thermal ALD of Ru on Ru(0001) from Ru(acac)2(CO)2, then HCOOH, doses: 10 Pa for 2 s then 100 Pa for 10 s, with 5 s purges, acac: acetylacetonate | a mean-field microkinetic model on rev-vdW-DF2 (worse than guessing on published processes) (remark: this model missed its lab check; the model has no sink for the precursor's carbon, so any that stays limits growth; self-limited growth, with solid C favoured) | net Ru growth per cycle (300 °C): 1.0 atoms/nm²